Simulation summary

At the AM05 level, tetragonal Pb3SnTi2O9 [P4/mmm, #123] shows an average electron effective mass of 0.71 m_e.
At the r2SCAN level, paraelectric SrBi2Ta2O9 [I4/mmm, #139] (biaxially strained by -3% in the (001) plane) shows an average electron effective mass of 0.43 m_e.
According to PBEsol, monoclinic ordered PtS1.25Se0.75 [Cm, #8] (remark: doubtful) has an average electron effective mass of 0.31 m_e.
At the LDA level, tetragonal ordered Ba0.5Sr0.5TiO3 [P4/mmm, #123] (biaxially strained by -1.5% in the (001) plane) shows an average electron effective mass of 0.53 m_e.
At the PBEsol level, rhombohedral PbMgS2 [R3m, #160] shows an average electron effective mass of 0.54 m_e.
According to BLYP, tetragonal ZrO2 (biaxially strained by -2.4% in the (110) plane) has an average electron effective mass of 0.79 m_e.
At the PBE level, rhombohedral ordered In0.5GaAl0.5O3 [R3, #146] (biaxially strained by -0.5% in the (0001) plane) shows an average electron effective mass of 0.24 m_e.
At the AM05 level, YScInN3 [P3m1] shows an average electron effective mass of 0.45 m_e.
According to PBE, a 2D sheet of ordered In0.75Ga0.25Te (both in-plane lattice constants changed by +4.5%) has an average electron effective mass of 0.14 m_e.
At the PBEsol level, monoclinic Mg5Cd2O7 [C2/m, #12] shows an average electron effective mass of 0.27 m_e.
According to PBE, LuAlS3 [C2/m] (remark: doubtful) has an average electron effective mass of 0.58 m_e.
At the GFN1-xTB (tight binding) level, 27R-SiC [R3m, #160] (biaxially strained by +3% in the (0001) plane) shows an average electron effective mass of 0.61 m_e. Experimentally, unstrained SiC (phase not stated) has an electron mass of 0.6 m_e.